First-principles data

We ran r2SCAN-L on Sn replacing Rh in PuRh3 (Pm-3m) (1 in 24) and found that its DOS within ~0.4 eV of EF is 1.181 states/eV per atom, its spin polarization near EF is 36.80 %, its net spin magnetization integrated over the cell is 29.26 μ_B and its maximum local spin moment is 3.983 μ_B. When a neutral vacant Al site (2-fold site) in BaPd2Al9 (P6/mmm) (24-atom cell) is calculated with vdW-DF3-opt1, the DOS within ~0.4 eV of EF is 0.266 states/eV per atom. When Fe6Cr2MoMn3 (Immm) is calculated with GAM (remark: doubtful), the DOS within ~0.4 eV of EF is 0.983 states/eV per atom, the spin polarization near EF is 10.35 % and the maximum local spin moment is 2.769 μ_B. When W substituting for Nb (site 1 of 3) in Ta5Nb3C4 (Cm) (16.7% W) is calculated with optB86b-vdW, the DOS within ~0.4 eV of EF is 0.342 states/eV per atom. When Cl substituting for Se (4-fold site) in Ti3Se4 (P63/m) (1 in 16) is calculated with GFN1-xTB (tight binding), the DOS within ~0.4 eV of EF is 2.899 states/eV per atom. We ran PBEsol on NbMoRu6 (P4/mmm) and found that its DOS within ~0.4 eV of EF is 1.027 states/eV per atom. We ran r2SCAN+SOC on a neutral vacant Ta site (next to 8 Ta) in TiTa3 (P4/mmm) (32-atom cell) and found that its DOS within ~0.4 eV of EF is 1.356 states/eV per atom. When Y2Pd5Si2 (P4/mmm) is calculated with PBEsol, the DOS within ~0.4 eV of EF is 0.347 states/eV per atom. When BaAu3Si (P4/nmm) is calculated with AM05, the DOS within ~0.4 eV of EF is 0.421 states/eV per atom. We ran optB88-vdW on P substituting for As in MgPd7Sb2As2 (C2/m) (1 in 8) and found that its DOS within ~0.4 eV of EF is 0.444 states/eV per atom. When Sc3VIr12 (Im-3m) is calculated with SOGGA, the DOS within ~0.4 eV of EF is 0.863 states/eV per atom and the ΔH_mix relative to VIr3 (Pm-3m) and ScIr3 (Pm-3m) is -9.821 meV atom⁻¹. We ran PBEsol on Ag3SiTe4 (I-42m) and found that its DOS within ~0.4 eV of EF is 0.468 states/eV per atom.